1. Fe4GeP3Sr2 (space group No. 38): r²SCAN+rVV10 (remark: doubtful: it includes the strain energy of another functional's geometry) energy of formation -0.58 eV/atom
2. Ag4Te4Ti (space group No. 121): vdW-DF-C09 (remark: doubtful: it includes the strain energy of another functional's geometry) energy of formation -0.08 eV/atom
3. CrN3NbTi (space group No. 156): r2SCAN meta-GGA (remark: doubtful: it includes the strain energy of another functional's geometry) energy of formation -1.29 eV/atom
4. AsGa6P4Sb (space group No. 21): HSE06 hybrid DFT energy of formation -0.43 eV/atom
5. BaCoRhSn2 (space group No. 129): HSE06 hybrid DFT (remark: doubtful: it includes the strain energy of another functional's geometry) energy of formation -0.28 eV/atom
6. Ni4Ru2Si10VW (space group No. 5): OFR2 (remark: doubtful: it includes the strain energy of another functional's geometry) energy of formation -0.32 eV/atom
7. Ba4SbTe2Br (space group I4/mmm): r²SCAN+D3(BJ) (remark: doubtful: it includes the strain energy of another functional's geometry) energy of formation -2.00 eV/atom
8. Re2S7TeTi2 (space group No. 6): r²SCAN+D3(BJ) energy of formation -1.00 eV/atom
9. Al4IrPt3Sr2 (space group No. 115): DFT-LDA (remark: doubtful: it includes the strain energy of another functional's geometry) energy of formation -0.91 eV/atom
10. GaSb2Se (space group No. 12): DFT (PBEsol) energy of formation -0.17 eV/atom
11. Cu2Nb2S5Se (space group No. 8): WC (remark: doubtful: it includes the strain energy of another functional's geometry) energy of formation -0.78 eV/atom
12. Au4PdY (space group No. 160): SG4 energy of formation -0.53 eV/atom
13. Au2Ga2LaMg2 (space group No. 166): HSE06 hybrid DFT (remark: doubtful: it includes the strain energy of another functional's geometry) energy of formation -0.62 eV/atom
14. Pb2CdSnSe4 (space group R3m): MS-B86bl (remark: doubtful: it includes the strain energy of another functional's geometry) energy of formation -0.42 eV/atom
15. BaMg5Ni2 (space group No. 71): r2SCAN meta-GGA energy of formation -0.04 eV/atom
16. C2GaHf4In (space group No. 166): PET-MAD-S 1.6 (machine-learned potential) energy of formation -0.84 eV/atom